First-principles data

formula, functional, remark, segregation energy from the same defect in bulk NiSi (negative if bound) [eV]
diffusion of the pair of substitutional B and a vacancy on Si sites along the (110) twin boundary in MnP-type NiSi, r²SCAN, not checked against measurements, -1.00